compound, symmetry, theory, result
AuGa₈Mg₂, P4/mmm, r²SCAN, average net Bader charge per Mg atom 1.57 e; average net Bader charge per Au atom -1.00 e; average net Bader charge per Ga atom -0.27 e
Ag5Cd8, I-43m, r²SCAN, B_0 80 GPa
CaTb₂Te₄, P2/m, r2SCAN+rVV10, minimum terbium–tellurium bond distance d_min 3.03 Å; minimum calcium–tellurium bond distance d_min 3.11 Å
Ge₄Pd₂Sc₃, C2/m, r²SCAN, 3d-projected local density of states at the Fermi level per eV per scandium atom 0.50; 4d-projected local density of states at the Fermi level per eV per palladium atom 0.19; 4s-projected local density of states at the Fermi level per eV per germanium atom 0.020; 4p-projected local density of states at the Fermi level per eV per germanium atom 0.21
AsAuTe, Pca2₁, r2SCAN+rVV10 shifted to the HSE06 gap, "theoretical excess of the optical onset over the energy gap 0.30 eV; direct absorption onset at α = 10 μm⁻¹ 1.41 eV; linear absorption coefficient (direct transitions, 589 nm) 71 per μm; ideal solar cell efficiency for a 0.5 μm thick absorber with direct absorption only 18.5 %"
Ag₄Mg₃Y₂, P-3m1, r²SCAN, B_0 64 GPa
C₂SbSeZr₄, P-6m2, r²SCAN, CIELAB lightness L* 76; redness (a*) 0.00; CIELAB b* 9; CIELAB chroma C* 9
Ba₇OSb₄, C2/m, HSE06, theoretical lowest direct bandgap 1.72 eV; theoretical band gap in the presence of spin-orbit coupling 1.50 eV; theoretical SOC-corrected minimum direct gap 1.66 eV
Cu₅Sc₆Si, Cmmm, r²SCAN, interband contribution to ε_2 at 0.5 eV 81; interband contribution to ε_2 at 0.75 eV 31; interband contribution to ε_2 at 1 eV 16; interband contribution to ε_2 at 1.25 eV 14; interband contribution to ε_2 at 1.5 eV 13; interband contribution to ε_2 at 2 eV 11
La2ZnVO6, P21/c, r2SCAN+U, theoretical lowest direct bandgap 1.30 eV
La9Sb5O5, P4/n, r2SCAN+rVV10, interband contribution to ε_2 at 3 eV 8.8; interband contribution to ε_2 at 5 eV 6.9
Au₅IrZn₆, C2/m, r²SCAN, ρλ along the worst axis 15.5 ×10⁻¹⁶ Ω m²
AgBrF5, P-1, r2SCAN+rVV10, volume 15.3 Å³ per atom
BaCu₂In, R-3m, r²SCAN, hyperbolic spectral bandwidth Δ(ħω) 0.00 eV; average interband dielectric loss factor ε″ over the 800–2500 nm band 19
O₆RhSrY₂, P2₁/c, r²SCAN, C44 55.2 GPa; C55 66.0 GPa; C66 40.4 GPa; C15 3.0 GPa; C25 -5.8 GPa; C35 8.5 GPa
AgCaSn, Imm2, r²SCAN, D(E_F) with spin-orbit interaction 0.25 per eV per atom
Br₄CsMnRb, P2₁/m, r2SCAN + spin-orbit coupling, MAE per unit volume 0.011 MJ/m³; E_MCA 0.017 meV per magnetic atom
F₂GeMn₂Te₂, P-4m2, r2SCAN shifted to the HSE06 gap, n_o(589 nm) 3.35; refractive index n_c at 589 nm 4.28
La₁₀Sb₃Sn₃, P-62m, r²SCAN, volume 34.0 Å³ per atom
C₁₆H₁₂Br₂CuN₂O₂, P-1, r2SCAN+rVV10 shifted to the HSE06 gap, RI (long-wavelength limit) 1.91; ion-clamped dielectric constant 3.66; index of refraction at 589 nm 2.00; long-wavelength Δn 0.587; birefringence Δn at 589 nm 0.672; Abbe value 13
NpO₆Sr₂Ti, C2/m, r2SCAN+U, volume 13.9 Å³ per atom
AlBa₂Cu₂F₁₂, P-1, r²SCAN, volume 12.9 Å³ per atom
SrCaV2O6, Pmc21, r2SCAN+U, electron effective mass 0.91 m_0
Ga₂LaSc, Fm-3m, r²SCAN, Fermi-level density of states 0.46 per eV per atom